According to DFT (PBEsol), Hf2 Mo1 Zr1 (space group #123) (remark: without LO-TO splitting) has a highest zone-center phonon frequency of 172 cm-1.

At the HSE06 hybrid DFT level, ordered Al0.75In0.25P0.75Sb0.25 (space group #25) shows a calculated band gap of 1.41 eV.